With DFT-HSE06, we obtain for an O atom (bonded to 2 Si at 1.60 to 1.61 Å with an angle of 135°; 4.0 Å from the defect's centre; 2.3 Å into the amorphous SiO2 from the SiO2/HfO2 interface nearest the channel's lower face) at an O vacancy (charge 0; 2.5 Å into the amorphous SiO2 from the Si/SiO2 interface at the channel's lower face) in a stack of HfO₂/SiO₂ gate stack on Si(001) (remark: one small model of the interface; atoms move off their sites) a q_O (IAO, ground state) of -0.94 e.

With optB86b-vdW on r2SCAN geometries, we obtain for Be impurity in cubic Ag (space group Fm-3m, #225) (remark: the same calculation in r2SCAN missed its lab check on differences between solutes) an equilibrium activation energy for diffusion by the vacancy mechanism, relative to its most stable site of 1.23 eV.

Calculations on the band of the C-C stretch of CH bonded to two C and Ru (the higher in wavenumber of 2 such; 2 modes per cell) at the reacting site before the step O-H* + O-Ru(C5H5)* → (O)2Ru* + CpH (earlier: RuCp2 binds at O-H and loses Cp as CpH) on amorphous SiO₂ with 4.1 OH/nm² (cell area 1.5 nm²) with rev-vdW-DF2 (remark: such values missed their lab check in r2SCAN+rVV10; one small patch, and a learned potential made the glass) yield an intensity-weighted band center in the harmonic approximation of 1340 cm-1.

Calculations on layered hexagonal (held flat) AlN with Mg on 16.7% of the cation sites and Zr on 16.7% of the cation sites (clamped to the wurtzite phase's (0001) plane at +2% biaxial strain, one quasi-random Al32Mg8Zr8N48 cell) with HSE06 on r2SCAN+rVV10 geometries (remark: not checked against measurements) yield an energy relative to the wurtzite film of 136.0 meV per formula unit.

With PBE0-D3(BJ)//ωB97X-D3(BJ), we obtain for gaseous SbH2(OtBu) (name: (tert-butoxo)dihydridoantimony) (remark: not checked against measurements; the ion is at best metastable) an IE_ad of 8.49 eV.

Calculations on amorphous SiO₂ (densified) containing one interstitial Co atom (q = 0 e, averaged over the simulation cells) with r2SCAN+rVV10 on r2SCAN geometries (remark: not checked against measurements; the glass is a bond-switching model; an electronic state is unsure) yield a migration energy barrier to a distance of 10 Å, referenced to the lowest site of 1.74 eV.

With HISS, we obtain for the Os(Mg) defect in rock-salt MgO (M_tot = 3 μ_B at q = +3, M_tot = 2 μ_B at q = +2) (remark: such values missed their lab check) a photon energy of vertical emission on electron capture at charge +3, if radiative of 4.74 eV, an E_opt (vertical), electron photoionization to the conduction band from charge +2 of 7.15 eV, a classical (Franck-Condon) emission energy for radiative hole capture at charge +2 of 0.66 eV and a vertical excitation energy from the VBM to the defect level, initial charge state +3 of 3.07 eV.

Calculations on a surface Cu atom (bonded to 8 Cu, and to Cl of the adsorbate; 0.1 Å above the adsorbate-free surface's top heavy atom; one of 3 alike) beside reacted SiHCl3 (split into Cl2HSi (on Cu) and Cl (on Cu)) on Cu(100) (clean surface) (areal coverage of 0.99 per square nanometer) with r2SCAN+rVV10 (remark: other products may be lower) yield a minimum Cu–Cu bond length of 2.48 Å, a longest Cu-Cu bond distance of 2.64 Å and a bond length between surface Cu and adsorbate Cl of 2.42 Å.